Simulation summary

transition-state theory on rev-vdW-DF2//r2SCAN+rVV10 gives the reaction Cl* + Hf(NEtMe)4 → NEtMe* + HfCl(NEtMe)3 (Hf(NEtMe)4 = tetrakis(ethylmethylamido)hafnium) on chlorine-functionalized SiO2(101) in the α-cristobalite phase with 4.9 Cl per nm² (1.63 nm² surface unit cell, gas-phase pressure of 10 Pa) (remark: this method missed its lab check on sticking probabilities; a lower path may exist) an Arrhenius activation energy of the surface reaction starting from the adsorbed state at 250 °C of 1.01 eV, a log10 k_fwd (k_fwd in s⁻¹, adsorbed reactant) at 250 °C of 1.2, a log10 of the reverse rate constant in s⁻¹ at 250 °C of 8.8 and a log10 of the reaction probability per impingement at T = 250 °C of -13.0.
transition-state theory on rev-vdW-DF2//r2SCAN+rVV10 gives the reaction HfCp2Me2 → C12H15Hf* + H* (by C-H scission; HfCp2Me2 = bis(cyclopentadienyl)dimethylhafnium) at a full inhibitor layer of acetylacetone (enol) (bound by Hacac → C5H7O2* + ½ H2; 2.5 per nm²), less one molecule per cell, on clean (0001) surface of ruthenium (1.57 nm² surface unit cell, gas-phase pressure of 10 Pa) (remark: not checked against measurements; with estimated vibrations) an Arrhenius activation energy of the surface reaction starting from the adsorbed state at 250 °C of 0.84 eV, a log10 k_fwd (k_fwd in s⁻¹, adsorbed reactant) at 250 °C of 5.0, a log10 of the reverse rate constant in s⁻¹ at 250 °C of 5.1 and a log10 of the reaction probability per impingement at T = 250 °C of -4.6.
transition-state theory on rev-vdW-DF2//r2SCAN+rVV10 predicts that the reaction Mo(CO)6 → Mo(CO)5* + CO* (and then CO leaves to the gas) on Cu(100), with half a layer of Cl in fourfold hollows (c(2×2)) (1.01 nm² cell, gas at 10 Pa) (remark: this method missed its lab check on sticking probabilities) has an Arrhenius activation energy of the surface reaction starting from the adsorbed state at 250 °C of 1.46 eV, a log10 k_fwd (k_fwd in s⁻¹, adsorbed reactant) at 250 °C of -0.7, a log10 of the reverse rate constant in s⁻¹ at 250 °C of 6.2 and a log10 of the reaction probability per impingement at T = 250 °C of -15.2.
transition-state theory on rev-vdW-DF2//r2SCAN+rVV10 predicts that the reaction [C8H17S]* + Hf(NMe2)4 → NMe2* + [C8H17S]Hf(NMe2)3 (Hf(NMe2)4 = tetrakis(dimethylamido)hafnium) at a full inhibitor layer of 1-octanethiol (bound by OctSH + OH* → C8H17S* + H2O; 4.2 per nm²) on a-HfO2 with a surface OH coverage of 6.7 per nm² (1.19 nm² surface unit cell, gas-phase pressure of 10 Pa) (remark: not checked against measurements; a higher saddle may lie on the way; from a constrained structure, not a true saddle; one patch of a glass that a learned potential made; with estimated vibrations) has an Arrhenius activation energy of the surface reaction starting from the adsorbed state at 250 °C of 3.16 eV, a log10 k_fwd (k_fwd in s⁻¹, adsorbed reactant) at 250 °C of -23.0, a log10 of the reverse rate constant in s⁻¹ at 250 °C of 12.9 and a log10 of the reaction probability per impingement at T = 250 °C of -37.6.